First-principles data

## V2FeIr9 in P4/mmm
SevenNet-0 (machine-learned potential) results
remark: not the ground state; without LO-TO splitting
highest phonon wavenumber at q = 0 (without LO–TO splitting): 240 1/cm

## Mg3FeO4 in Cmmm
PET-OMat-S (machine-learned potential) results
remark: not the ground state
Voigt–Reuss–Hill shear modulus: 85.35 GPa
Young's modulus (Voigt–Reuss–Hill average): 213.2 GPa
Γ-point frequency of the computational cell's topmost phonon branch: 546.1 1/cm
isotropic Poisson ratio (VRH): 0.249
longitudinal sound velocity v_l (polycrystalline): 7.942 km s⁻¹
shear sound speed (polycrystalline): 4.591 km s⁻¹

## RuSe₄ in C2/m, #12, +1.5% isotropic strain within the (001) plane
rev-vdW-DF2 results
DOS within ~0.2 eV of E_F: 0.303 states/eV per atom
E(ε) − E(0): 4.179 meV atom⁻¹
average in-plane stress (tensile positive): 2.100 GPa

## Zn₂Co₃Nb₂ in R3̄m, #166, nonmagnetic calculation
LDA results
DOS within ~0.4 eV of E_F: 0.651 states/eV per atom

## AuNiBa₆ in P3̄1c, #163, fixed Ba₆NiCu cell
r2SCAN results
mean distance to the closest neighbouring atom: 3.128 Å
average distance from the Au site to its 6 nearest neighbors: 3.279 Å

## CaH4O2Br2 in C2/m
PBEsol results
remark: doubtful
unit cell dimension a: 9.423 Å
angle between the a and c axes of the conventional cell: 112.4 deg

## AlLaP₂O₆ in R3̄m, #166, under 15 GPa
r²SCAN+D4 results
hole effective mass (harmonic mean over directions): 2.763 m0

## InPd₂Ta in P4/mmm, #123, fixed ZrPd₂In cell
HSE06 results
bulk modulus B_0: 107 GPa

## PtSe₂O₈ in C2/m, #12, fixed PtS₂O₈ cell
r²SCAN+rVV10 results
bulk modulus B_0: 43 GPa

## GaZr₂B in R3̄m, #166, -0.5% isotropic strain within the (112̄0) plane
r2SCAN results
cell volume per atom: 17.6 A^3/atom

## WSeTe in P6₃mc, #186, fixed ReSeTe cell
r2SCAN results
theoretical band gap E_g: 0.38 eV

## NiTeBr in R3m, #160
PBEsol+DMFT results
largest paramagnetic-state d-shell local moment at long times: 0.208 μB
largest instantaneous d-shell magnetic moment: 1.027 μB
ratio of the quasiparticle effective mass to the band mass: 1.382

## Mo₂Y₅O₁₂ in C2/m, #12
r2SCAN results
maximum local spin moment: 0.334 μB

## BaSrAu2S2H2 in P4mm, on the lattice of BaSrAu2S2F2
PBEsol results
theoretical band gap E_g: 0.47 eV

## Y2Cu2Cd in Immm
PET-OMat-S (machine-learned potential) results
bulk modulus B_0: 70 GPa

## In₂Co₂Pd₃ in C2/m, #12, -3% isotropic strain within the (100) plane
PBEsol results
magnetic moment: 0.43 μB/atom

## LiIr2CuO6 in R3
PBEsol results
ρ: 9.139 g/cm³
mean distance to the closest neighbouring atom: 1.891 Å
unit cell dimension a: 5.100 Å
lattice constant c: 13.33 Å
average distance from the Cu site to its 3 nearest neighbors: 1.864 Å

## Ir3Co4Ru in Cm
r2SCAN results
theoretical band gap E_g: 0.00 eV

## MoTaC₂ in P6̄m2, #187
r2SCAN results
cell volume per atom: 10.9 A^3/atom

## Zr₃Cd₂O₈ in C2/m, #12
r2SCAN results
theoretical band gap E_g: 3.74 eV

## wurtzite ZnSe in P63mc, +3% uniaxial strain along [11-20], other dimensions held
r²SCANh results
theoretical minimum direct energy gap: 2.285 eV
measured: unstrained ZnSe (wurtzite, P63mc): band gap 2.8 eV

## Ba4Zn3Al in Pmm2, +2.25% shear strain between [100] and [001]
BEEF-vdW results
DOS within ~0.2 eV of E_F: 0.808 states/eV per atom

## Cd₂Pb₄Te₅Se in C2/m, #12, -1% isotropic strain within the (001) plane
r2SCAN results
E(ε) − E(0): 1.290 meV atom⁻¹
average in-plane stress (tensile positive): -0.655 GPa

## Cu₂LaSrGe₁₂ in I4/mmm, #139
r2SCAN results
DOS within ~0.4 eV of E_F: 0.380 states/eV per atom